Calculated properties

According to PBEsol, PbMg3K2P4 [C222, no. 21] has a polycrystalline shear modulus in the Voigt-Reuss-Hill approximation of 9.52 GPa, an E_VRH of 25.28 GPa, a Poisson's ratio νH in the Hill approximation of 0.327, a longitudinal sound velocity vl (polycrystalline) of 3.448 km/s and a transverse sound velocity vt of the polycrystalline aggregate of 1.746 km/s.

According to PBEsol, Ge2SSe [R-3m, no. 166] has a polycrystalline shear modulus in the Voigt-Reuss-Hill approximation of 51.36 GPa, an E_VRH of 123.5 GPa, an elastic tensor component C11 of 133.8 GPa, an elastic tensor component C12 of 27.99 GPa, an elastic tensor component C13 of 46.04 GPa and an elastic tensor component C33 of 113.6 GPa.